DFT results

- Tl2WO4 in P-3m1, holes: HSE06 + spin-orbit coupling Seebeck coefficient at 900 K (doping 1e+18 per cm³) 764 μV/K, Seebeck coefficient at 900 K (doping 1e+19 per cm³) 565 μV/K, Seebeck coefficient at 900 K (doping 1e+20 per cm³) 366 μV/K, Seebeck coefficient at 900 K (doping 1e+21 per cm³) 162 μV/K
- ordered CaZr0.25Ti0.75SiO5 in P-1, no. 2: r²SCAN (remark: without LO-TO splitting) top optical phonon 1004 cm-1